Calculated properties

With HSE06, we obtain for an In-for-Pb substitution in trigonal cesium sodium lead fluoride (CsNaPbF$_{6}$) (P312, No. 149) (In doping level: 16.7%) a calculated largest E$_{g}$ near the Fermi energy of 5.158 eV, a calculated highest occupied to lowest unoccupied eigenvalue gap of 0.000 eV, a net spin magnetisation per cell of 1 μB and a largest on-site spin moment of 0.163 μB.